DFT results

Crystal  Space group  Case  Functional  Remark  Energy of formation [eV]
Ba8Sb4OH2  I4/mmm  neutral H vacancy, 30-atom cell, from the pure elements  SevenNet-0 (machine-learned potential)  -  0.63
AlIn3AsSb3  #5  neutral antisite Al on the As sublattice, 48-atom cell, μ_i = μ_i(pure element)  r2SCAN+SOC  doubtful: it includes the strain energy of another functional's geometry  2.18
MgZr3C2  P63/mmc  neutral Mg vacancy, 36-atom cell, from the pure elements  HSE06  doubtful: it includes the strain energy of another functional's geometry  1.83
Rb2PdF2Cl2  Cmmm  neutral Pd interstitial, 28-atom cell, from the pure elements  MACE-MPA-0 (machine-learned potential)  -  1.66
In7P2Sb5  #8  neutral vacant P site (site 1 of 2), 42-atom cell, μ_i = μ_i(pure element)  PBEsol  -  2.03
NiV  #129  neutral vacant vanadium site, 32-atom simulation cell, Ni-rich chemical potentials  r2SCAN  -  2.64
tetragonal silver tetraiodocadmate  #121  neutral vacant I site, 35-atom cell, μ_i = μ_i(pure element)  PBEsol  -  2.75
Ga2AlBAs4  Cm  neutral Al-on-B antisite, 48-atom cell, from the pure elements  r2SCAN+D4  -  -1.84
In2Ni3PdZr2  #115  neutral vacant Ni site (site 3 of 3), 32-atom cell, μ_i = μ_i(pure element)  PET-OMat-S (machine-learned potential)  -  0.82
In3Hf5  #65  neutral B interstitial, 32-atom simulation cell, Hf-rich chemical potentials  N12  doubtful: it includes the strain energy of another functional's geometry  -1.06
ordered Si0.5Ge0.3Sn0.2  #8  neutral vacant Sn site (next to 4 Ge), 30-atom cell, μ_i = μ_i(pure element)  PET-OMat-S (machine-learned potential)  -  2.07
Rh3Zr2Si  #166  neutral antisite Rh on the Si sublattice, 24-atom cell, μ_i = μ_i(pure element)  HSE06  doubtful: it includes the strain energy of another functional's geometry  1.75